First-principles data

- NaPSSe (R3m, no. 160): DFT-PBE volume 20.5 Å³ per atom
- Mg3Cu5O8 (Pm): MACE-MPA-0 (machine-learned potential) (remark: without LO-TO splitting) highest zone-center phonon frequency 528 cm⁻¹
- ordered Na0.5Li0.5TaO3 (Fm-3m, no. 225), under an applied pressure of 2.5 GPa: PBE0@PBE computed smallest direct gap 4.823 eV
- ordered In0.5Ga0.5N (P3m1, no. 156), +3% shear, axes [11-20] and [1-100]: DFT-PBE mean distance to the nearest neighbour 2.026 Å, shortest distance from N to its first shell of neighbours 1.947 Å, longest distance from N to its first shell of neighbours 2.200 Å
- Sn2Si3C5 (R3m): rev-vdW-DF2 density of states within about 0.2 eV of the Fermi level 0.142 states/eV per atom
- TiTaNb5Ru7 (Amm2, no. 38), [100] axis strained uniaxially by +1%: DFT-PBE volume 15.9 Å³ per atom
- MoSeTe, two-dimensional structure: DFT-r2SCAN (remark: doubtful) ionization potential 4.96 eV
- LiV2O4 (P21/m, no. 11): DFT-PBE lattice constant a 5.043 Å, lattice constant b 5.800 Å, lattice constant c 5.298 Å, density 3.704 g/cm³, mean distance to the nearest neighbour 1.935 Å, β of the conventional cell 91.23 °